Task: estimate the r2SCAN with semicore states result for an O atom (bonded to 2 Ga and 1 Zn at 1.82 to 2.18 Å) in amorphous Ga-Zn oxide (Ga:Zn = 1:1) (defect-free, quenched sample 3) (remark: such values missed their lab check; a learned potential made the glass).
Answer: quadrupole coupling C_Q of ¹⁷O 3.93 MHz

Task: estimate the LAK on r2SCAN geometries result for an O atom (bonded to 2 In and 1 Zn; 3.42 Å from the defect) at an O vacancy (charge 0; the missing O was bonded to 3 In and 1 Zn; nearest metals In at 2.1 Å, In at 2.1 Å, Zn at 2.6 Å, In at 2.9 Å and Zn at 3.7 Å) in amorphous mixed oxide of indium, gallium and zinc in the atomic proportions 10:1:1 (remark: such values missed their lab check; a learned potential made the glass).
Answer: quadrupole coupling C_Q of ¹⁷O 4.12 MHz

Q: What does LAK on r2SCAN geometries give for an O atom (neighbours Zn at 1.95 Å (which has 4 O), Zn at 1.98 Å (4 O), In at 2.04 Å (5 O), Zn at 2.06 Å (4 O); 3.08 Å from the defect) at an O vacancy with one H 3.9 Å away (charge -1; as H on metal; the missing O was bonded to 1 In and 3 Zn; the metals nearest to the vacant site are In at 1.7 Å, Zn at 1.8 Å, In at 2.4 Å, In at 2.5 Å and Zn at 3.2 Å) in amorphous In-Zn-O with In:Zn = 1:2 (remark: such values missed their lab check; a learned potential made the glass; it may ionize in a larger cell; metals trap two of the electrons, and in HSE06 such forms are almost never as stable as charge +1; includes a lasting rearrangement of the glass; the sign means little, as η is near 1)?
A: The quadrupole coupling C_Q of ¹⁷O is 3.22 MHz and the field-gradient asymmetry η is 0.92.

Q: What does LAK on r2SCAN geometries give for an O atom (bonded to 4 In at 2.11 to 2.21 Å) in amorphous In-Ga-Zn oxide (In:Ga:Zn = 5:1:3) (defect-free, quenched sample 5) (remark: such values missed their lab check; a learned potential made the glass)?
A: The quadrupole coupling C_Q of ¹⁷O is 2.10 MHz.

Q: What does LAK on r2SCAN geometries give for an O atom (bonded to 3 In at 2.05 to 2.22 Å) in amorphous In-Ga-O with In:Ga = 3:1 (non-defective cell, melt-quench realization 8) (remark: such values missed their lab check; a learned potential made the glass)?
A: The quadrupole coupling C_Q of ¹⁷O is 4.58 MHz.

Q: What does HSE06 on r2SCAN geometries give for an O atom (bonded to 1 In and 3 Ga; to 1 In and 2 Ga without the defect; 2.65 Å from the defect) at an O vacancy holding one H (charge -1; as H on metal; the missing O was bonded to 4 Ga; nearest metals Ga at 1.4 Å, Ga at 1.8 Å, Ga at 2.3 Å, Ga at 2.5 Å and Ga at 3.3 Å) in amorphous In-Ga-O with In:Ga = 1:5 (remark: such values missed their lab check; a learned potential made the glass; it may ionize in a larger cell; metals trap two of the electrons, and in HSE06 such forms are almost never as stable as charge +1)?
A: The quadrupole coupling C_Q of ¹⁷O is 3.33 MHz.

Q: What does HSE06 on r2SCAN geometries give for an O atom (bonded to 3 Ga; 2.33 Å from the defect) at an O vacancy holding two H (charge 0; as two H on metals; the missing O was bonded to 3 Ga; nearest metals Ga at 1.9 Å, Ga at 2.2 Å, Ga at 2.6 Å, Ga at 2.7 Å and Ga at 2.9 Å) in a-Ga2O3 (remark: such values missed their lab check; a learned potential made the glass)?
A: The quadrupole coupling C_Q of ¹⁷O is 5.22 MHz.

Q: What does HSE06 on r2SCAN geometries give for an O atom (bonded to 2 In and 1 Ga; 2.80 Å from the defect) at an O vacancy with one H 2.9 Å away (charge -1; as H on metal; the missing O was bonded to 2 In, 1 Ga and 1 Zn; the metals nearest to the vacant site are Ga at 1.4 Å, In at 2.0 Å, In at 2.2 Å, Zn at 2.4 Å and Ga at 3.2 Å) in amorphous In-Ga-Zn oxide (In:Ga:Zn = 3:1:1) (remark: such values missed their lab check; a learned potential made the glass; the structure isn't a minimum in HSE06; it may ionize in a larger cell; metals trap two of the electrons, and in HSE06 such forms are almost never as stable as charge +1)?
A: The quadrupole coupling C_Q of ¹⁷O is 5.37 MHz.

Task: estimate the HSE06 on r2SCAN geometries result for an O atom (neighbours Zn at 1.98 Å (which has 4 O), In at 2.09 Å (5 O), In at 2.15 Å (5 O), In at 2.43 Å (5 O); 2.58 Å from the defect) at interstitial H (charge -1; as H on metal; nearest metals Zn at 1.8 Å, In at 1.8 Å, In at 2.7 Å, Zn at 3.3 Å and Zn at 3.3 Å) in amorphous mixed oxide of indium, gallium and zinc in the atomic proportions 3:2:1 (remark: such values missed their lab check; a learned potential made the glass; usually not the lowest form at this charge).
Answer: quadrupole coupling C_Q of ¹⁷O 1.70 MHz and field-gradient asymmetry η 0.28

Task: estimate the LAK on r2SCAN geometries result for an O atom (bonded to 2 Ga and 1 Zn at 1.82 to 2.09 Å) in amorphous Ga-Zn oxide (Ga:Zn = 2:1) (defect-free, quenched sample 3) (remark: such values missed their lab check; a learned potential made the glass).
Answer: quadrupole coupling C_Q of ¹⁷O 4.75 MHz

Q: What does r2SCAN give for an O atom (bonded to 2 In and 2 Zn; to 1 In and 2 Zn without the defect; 3.96 Å from the defect) at an O vacancy holding one H (charge +1; as H on metal; the missing O was bonded to 4 In; nearest metals In at 2.0 Å, In at 2.3 Å, In at 2.5 Å, In at 2.9 Å and Zn at 3.4 Å) in amorphous In-Zn-O with In:Zn = 5:1 (remark: such values missed their lab check; a learned potential made the glass)?
A: The quadrupole coupling C_Q of ¹⁷O is -1.38 MHz and the field-gradient asymmetry η is 0.76.

Task: estimate the LAK on r2SCAN geometries result for an O atom (bonded to 4 In; to 4 In and 1 Ga without the defect; 2.66 Å from the defect) at an O vacancy (charge +2; the missing O was bonded to 4 In; nearest metals In at 1.8 Å, In at 2.3 Å, In at 2.5 Å, In at 2.8 Å and Ga at 3.5 Å) in amorphous In-Ga-O with In:Ga = 2:1 (remark: such values missed their lab check; a learned potential made the glass; includes a lasting rearrangement of the glass; the sign means little, as η is near 1).
Answer: quadrupole coupling C_Q of ¹⁷O 2.82 MHz